When a sheet of MnC2N2S2 (lattice parameters set to CoC2N2S2 values) is calculated with DFT (LDA), the net spin moment is 0.14 μB per atom.